PdW4S8 (space group P6_3mc, #186), elements: metals by r2SCAN => energy cost of the most favourable interchange of two atoms of different species 6.11 eV
β-ferric molybdate by r2SCAN+U => mean atomic volume 17 Å³/atom
Nb3Ag (space group P4/nmm) by r2SCAN => net magnetic moment μ 0.0 μ_B/atom
GdGa2(10-11) surface (space group P6/mmm, #191) by r2SCAN => E_vac − E_F 4.0 eV
VZn (space group P4/nmm), (001) surface by r2SCAN => E_surf 1.3 J/m^2
Mg2PdO4 (space group P1) by r2SCAN => mean atomic volume 11 Å³/atom
Ni4GaSi7 (space group R3m, #160) by r2SCAN => mean atomic volume 13 Å³/atom
Ti4O (space group Pmmm, #47) by r2SCAN => net magnetic moment μ 0.0 μ_B/atom
MnMoN2(10-10) surface (space group P6_3/mmc, #194) by r2SCAN => E_surf 2.2 J/m^2
ScRh3Ga2 (space group P-3m1) by r2SCAN => bulk modulus B_0 190 GPa
BaBi2S4 (space group Pnma) by HSE06 => mean atomic volume 27 Å³/atom
orthorhombic hafnium molybdate by r2SCAN => bulk modulus B_0 60 GPa